Compound & Symmetry & Case & Theory & Remark & Result \\
\hline
Sc2Pd2Pb & P4/mbm, no. 127 & zinc dopant on a lead site (ZnPb), 1 in 6 & HSE12s & - & density of states N(E) averaged over approximately EF ± 0.4 eV 0.460 states/eV per atom \\
SrCa8Mg4 & C2/m, no. 12 & tantalum dopant on a calcium site (TaCa) (14-fold site), 1 in 16 & DFT (r2SCAN) & - & density of states N(E) averaged over approximately EF ± 0.4 eV 1.037 states/eV per atom \\
Ti2VSe6 & C2/m & - & DFT (LDA) & - & density of states N(E) averaged over approximately EF ± 0.4 eV 0.603 states/eV per atom; spin polarization near the Fermi level 10.40 %; maximum atom-resolved spin moment 0.348 μB \\
Ti2TaMo3 & P3m1, no. 156 & neutral titanium-on-tantalum antisite (TiTa), 36-atom cell & DFT (r2SCAN) & - & density of states N(E) averaged over approximately EF ± 0.4 eV 0.996 states/eV per atom \\
Sc2VPt9 & P4/mmm, no. 123 & neutral platinum-on-scandium antisite (Pt_Sc), 24-atom cell & DFT-PBEsol & - & density of states N(E) averaged over approximately EF ± 0.4 eV 0.829 states/eV per atom; spin polarization near the Fermi level 5.86 % \\
ZrPd6Ga & P4/mmm & - & DFT (r2SCAN) & - & density of states N(E) averaged over approximately EF ± 0.4 eV 0.386 states/eV per atom \\
Ru2CoAl3 & P4/mmm, no. 123 & neutral ruthenium vacancy (VRu), 24-atom cell & MS0 & - & density of states N(E) averaged over approximately EF ± 0.4 eV 0.527 states/eV per atom \\
Mo3B2 & P4/mbm, no. 127 & - & DFT (LDA) & - & density of states N(E) averaged over approximately EF ± 0.4 eV 0.522 states/eV per atom \\
Ti6Rh7Al16 & Fm-3m, no. 225 & - & r2SCAN+rVV10 & - & density of states N(E) averaged over approximately EF ± 0.4 eV 0.531 states/eV per atom \\
Ag2In & P-62m, no. 189 & - & hybrid DFT (HSE06) & doubtful: the k-mesh, or the interpolation on it, may be too coarse & density of states N(E) averaged over approximately EF ± 0.4 eV 0.266 states/eV per atom \\
Hf2WTiC4 & R3m & neutral Ti-on-W antisite, 32-atom cell & hybrid DFT (HSE06) & - & density of states N(E) averaged over approximately EF ± 0.4 eV 0.171 states/eV per atom \\
Co2WSi2 & I4/mmm & - & optB88-vdW & - & density of states N(E) averaged over approximately EF ± 0.4 eV 0.707 states/eV per atom \\
ZnCu4 & C2/m, no. 12 & - & DFT-PBEsol & - & density of states N(E) averaged over approximately EF ± 0.4 eV 0.287 states/eV per atom \\
MoNi2Cu & P4/mmm, no. 123 & cobalt dopant on a nickel site (CoNi), 1 in 16 & DFT (r2SCAN) & - & density of states N(E) averaged over approximately EF ± 0.4 eV 0.788 states/eV per atom \\
Sc3AsTe & P21/m & - & DFT (r2SCAN) & - & density of states N(E) averaged over approximately EF ± 0.4 eV 0.748 states/eV per atom \\
IrRh & Pmmn, no. 59 & - & mBEEF & - & density of states N(E) averaged over approximately EF ± 0.4 eV 1.048 states/eV per atom \\
BaLaTi2N5 & P4/mmm & - & TASK & - & density of states N(E) averaged over approximately EF ± 0.4 eV 0.472 states/eV per atom \\
MnRhCoGe & F-43m, no. 216 & - & optB86b-vdW & - & density of states N(E) averaged over approximately EF ± 0.4 eV 0.399 states/eV per atom; spin polarization near the Fermi level 43.33 %; maximum atom-resolved spin moment 3.323 μB \\
Hf3Ta2S2Se8 & P1, no. 1 & - & DFT (r2SCAN) & - & density of states N(E) averaged over approximately EF ± 0.4 eV 0.282 states/eV per atom \\
InGaSb2 & C222, no. 21 & zinc dopant on an indium site (ZnIn) (site 2 of 2), 1 in 9 & SOGGA & doubtful: the cells may differ in a second way, such as a distortion that only some of them made, so their differences needn't come from the stated change & density of states N(E) averaged over approximately EF ± 0.4 eV 0.438 states/eV per atom \\
SRO (SrRuO3) & I4/mcm, no. 140 & nickel dopant on a ruthenium site (NiRu), 1 in 8 & DFT (r2SCAN) & - & density of states N(E) averaged over approximately EF ± 0.4 eV 0.221 states/eV per atom; spin polarization near the Fermi level -80.31 %; net spin magnetic moment per cell 18 μB; maximum atom-resolved spin moment 1.697 μB \\
In3BiTe4 & I4/mmm, no. 139 & neutral tellurium vacancy (VTe) (next to 2 Bi and 4 In), 32-atom cell & r2SCAN+SOC & - & density of states N(E) averaged over approximately EF ± 0.4 eV 0.392 states/eV per atom \\
ZrTi3N4 & I4/mmm, no. 139 & oxygen dopant on a nitrogen site (ON) (next to 4 Ti and 2 Zr), 1 in 16 & HSEsol & - & density of states N(E) averaged over approximately EF ± 0.4 eV 0.324 states/eV per atom \\
Mo3ReS6Se2 & Pmm2, no. 25 & neutral sulfur vacancy (VS) (next to 2 Mo and 1 Re), 24-atom cell & r2SCAN+D3(BJ) & - & density of states N(E) averaged over approximately EF ± 0.4 eV 0.170 states/eV per atom \\
Mn5Si3-type Zr5Si3 & P63/mcm & Bi substituting for Zr (8-fold site), 5% Bi & hybrid DFT (HSE06) & - & density of states N(E) averaged over approximately EF ± 0.4 eV 0.402 states/eV per atom \\
NbWCo4 & P-3m1, no. 164 & palladium dopant on a cobalt site (PdCo) (site 1 of 3), 1 in 24 & DFT-PBEsol & - & density of states N(E) averaged over approximately EF ± 0.4 eV 1.464 states/eV per atom \\
Sr3In7Ga4 & P-1, no. 2 & neutral indium vacancy (VIn) (4-fold site), 28-atom cell & hybrid DFT (HSE06) & - & density of states N(E) averaged over approximately EF ± 0.4 eV 0.325 states/eV per atom \\
SnGe & Cm, no. 8 & neutral hydrogen in an interstitial position (H_i), 36-atom cell & DFT-PBEsol & - & density of states N(E) averaged over approximately EF ± 0.4 eV 0.161 states/eV per atom \\
Sr9LaPd4In2 & C2/m, no. 12 & far pair & DFT (r2SCAN) & - & density of states N(E) averaged over approximately EF ± 0.4 eV 0.584 states/eV per atom \\
ZrCu5Al7 & C2, no. 5 & neutral copper-on-aluminum antisite (CuAl) (next to 6 Al and 4 Cu), 26-atom cell & DFT-PBEsol & - & density of states N(E) averaged over approximately EF ± 0.4 eV 0.269 states/eV per atom \\
Mo3Rh5 & Amm2, no. 38 & manganese dopant on a molybdenum site (MnMo) (site 3 of 3), 1 in 12 & r2SCAN+rVV10 & - & density of states N(E) averaged over approximately EF ± 0.4 eV 0.778 states/eV per atom; spin polarization near the Fermi level 1.04 %; net spin magnetic moment per cell 2.502 μB; maximum atom-resolved spin moment 3.664 μB \\
Sn3Ge2S2Se8 & P-3m1, no. 164 & - & optB86b-vdW & - & density of states N(E) averaged over approximately EF ± 0.4 eV 0.283 states/eV per atom \\